{"formula": "MgNiO2", "sg": "No. 123", "xc": "hybrid DFT (HSE06)", "remark": "doubtful: it includes the strain energy of another functional's geometry", "formation energy [eV per atom]": -2.2}
{"formula": "CaCo2Sn7", "sg": "No. 139", "xc": "r2SCAN+rVV10", "formation energy [eV per atom]": -0.1}
{"formula": "Nb3Mo2Cu2", "sg": "No. 160", "xc": "mBEEF", "remark": "doubtful: it includes the strain energy of another functional's geometry", "formation energy [eV per atom]": 0.3}
{"formula": "TiNi4Al3", "sg": "No. 139", "xc": "DFT (r2SCAN)", "formation energy [eV per atom]": -0.7}
{"formula": "C22H15Cl2O6P", "sg": "No. 1", "xc": "rVV10", "formation energy [eV per atom]": -0.4}
{"formula": "EuMg5", "sg": "Cmmm", "xc": "DFT (r2SCAN)", "remark": "not the ground state", "formation energy [eV per atom]": 0.0}
{"formula": "SnZnS2", "sg": "No. 186", "xc": "DFT (LDA)", "remark": "doubtful: it includes the strain energy of another functional's geometry", "formation energy [eV per atom]": -0.5}
{"formula": "InSbSe4", "sg": "P1", "xc": "MACE-MPA-0 (machine-learned potential)", "remark": "doubtful: it includes the strain energy of another functional's geometry", "formation energy [eV per atom]": -0.2}